DFT results

| crystal | space group | case | experiment | functional | result |
|---|---|---|---|---|---|
| Ta7Mo5 | P4/mmm | - | - | r2SCAN meta-GGA | cell volume per atom 16.9 Å³ per atom |
| Cu16InGa15Te16S16 | P1 | - | - | r2SCANh | cell volume per atom 22.8 Å³ per atom |
| trigonal Li18Ta17TcO36 | P3m1, no. 156 | - | - | r2SCAN meta-GGA | formation energy per atom -2.53 eV per atom |
| Ta4ZnB | P4/nbm | (101) surface | - | r2SCAN meta-GGA | workfunction 4.14 eV |
| Zr3N4 | Pnma | - | Zr3N4 (cubic (c-Zr3N4), I-43d): density = 7.15 g/cm³ | r2SCAN meta-GGA | D_calc 6.62 g/cm³; atomisation energy per atom 6.91 eV per atom |
| orthorhombic Zr2V3Si4 | Pnma, no. 62 | - | - | r2SCAN meta-GGA | Wulff-averaged surface energy 2.27 J m-2; area fraction of the dominant facet family in the Wulff shape 19 %; flatness of the equilibrium crystal habit 1.037; elongation of the equilibrium crystal shape 1.01; Wadell sphericity of the Wulff polyhedron 0.96; formation energy E_f of 5 nm NPs -0.561 eV per atom |
| chalcopyrite-type CuPN2 | - | - | - | HSE06+D3 | net magnetic moment μ 0.00 μ_B/atom |
| orthorhombic Lu2Ni2Al(013) slab | Immm, no. 71 | no spin | - | r2SCAN meta-GGA | workfunction 3.56 eV |
| hexagonal Sc2Co3Si | P6_3/mmc, no. 194 | - | - | r2SCAN meta-GGA | net magnetic moment μ 0.00 μ_B/atom |
| hexagonal Ni3Zn4 | P6_3/m, no. 176 | - | - | r2SCAN meta-GGA | cell volume per atom 11.9 Å³ per atom |
| orthorhombic ordered Mg0.4Cd0.6Se(100) slab | Cmc2_1, no. 36 | - | - | r2SCAN+rVV10 | surface energy per unit area 0.50 J m-2 |
| FeCoSi2 | P21 | - | - | GGA-PBEsol | largest local moment 0.65 μB; saturation magnetisation μ_0M_s 0.27 T; magnitude of the spin polarization at the Fermi level 41 %; energetic preference for ferromagnetism over the lowest-lying alternative ordering 15 meV per magnetic atom |